Calculated properties

A Zn atom (bonded to 4 O; 3.80 Å from the defect) at interstitial H (charge -1; as a hydroxyl; nearest metals Zn at 2.4 Å, Zn at 2.4 Å, Ga at 2.5 Å, In at 2.9 Å and Ga at 2.9 Å) in InGaZnO₄ in a low-density amorphous state at 5.53 g/cm³ was studied in LAK on r²SCAN geometries (remark: such values missed their lab check; a learned potential made the glass; metals trap two of the electrons, and in HSE06 such forms are almost never as stable as charge +1; includes a lasting rearrangement of the glass; the sign means little, as η is near 1), where its electric quadrupole interaction constant C_Q(⁶⁷Zn) equals -17.9 MHz.

Within LAK on r²SCAN geometries, a Zn atom (bonded to 4 O at 1.94 to 2.14 Å) in amorphous In-Ga-Zn oxide (In:Ga:Zn = 3:2:1) (defect-free, quenched sample 1) (remark: such values missed their lab check; a learned potential made the glass) is found to have an electric quadrupole interaction constant C_Q(⁶⁷Zn) of 31.3 MHz.

Within r2SCAN meta-GGA, a Zn atom (bonded to 4 O; 3.05 Å from the defect) at interstitial H (charge -1; as H on metal; nearest metals Zn at 1.7 Å, Ga at 1.7 Å, Zn at 2.9 Å, Zn at 3.0 Å and In at 3.3 Å) in amorphous In-Ga-Zn oxide (In:Ga:Zn = 1:1:2) (remark: such values missed their lab check; a learned potential made the glass; usually not the lowest form at this charge; includes a lasting rearrangement of the glass) is found to have an electric quadrupole interaction constant C_Q(⁶⁷Zn) of 33.0 MHz and an EFG asymmetry parameter η of 0.07.

Within r²SCAN with semicore states, a Zn atom (bonded to 5 O at 1.98 to 2.14 Å) in amorphous In-Zn mixed oxide with a molar In-to-Zn ratio of 1:1 (defect-free, quenched sample 2) (remark: such values missed their lab check; a learned potential made the glass) is found to have an electric quadrupole interaction constant C_Q(⁶⁷Zn) of 14.9 MHz.

Within HSE06 on r²SCAN geometries, a Zn atom (bonded to 5 O at 1.96 to 2.23 Å) in amorphous 2:2:1 indium-gallium-zinc oxide (defect-free, quenched sample 2) (remark: such values missed their lab check; a learned potential made the glass) is found to have an electric quadrupole interaction constant C_Q(⁶⁷Zn) of 10.8 MHz.

Within r2SCAN meta-GGA, a Zn atom (bonded to 4 O; 3.93 Å from the defect) at an O vacancy holding one H (charge +1; as H on metal; the missing O was bonded to 4 In; nearest metals In at 1.9 Å, In at 2.3 Å, In at 2.3 Å, In at 2.4 Å and In at 3.8 Å) in amorphous 5:1:6 indium-gallium-zinc oxide (remark: such values missed their lab check; a learned potential made the glass) is found to have an electric quadrupole interaction constant C_Q(⁶⁷Zn) of 13.8 MHz and an EFG asymmetry parameter η of 0.64.

A Zn atom (bonded to 4 O; 3.78 Å from the defect) at an O vacancy holding two H (charge 0; as two H on metals; the missing O was bonded to 1 In, 2 Ga and 1 Zn; nearest metals Zn at 1.9 Å, Ga at 2.0 Å, In at 2.2 Å, Ga at 3.0 Å and Ga at 3.2 Å) in amorphous 1:2:1 indium-gallium-zinc oxide was studied in r2SCAN meta-GGA (remark: such values missed their lab check; a learned potential made the glass; includes a lasting rearrangement of the glass), where its electric quadrupole interaction constant C_Q(⁶⁷Zn) equals -11.2 MHz and its EFG asymmetry parameter η equals 0.43.

A Zn atom (bonded to 4 O at 1.94 to 2.11 Å) in amorphous 1:1:4 indium-gallium-zinc oxide (defect-free, quenched sample 2) was studied in HSE06 on r²SCAN geometries (remark: such values missed their lab check; a learned potential made the glass), where its electric quadrupole interaction constant C_Q(⁶⁷Zn) equals -22.5 MHz.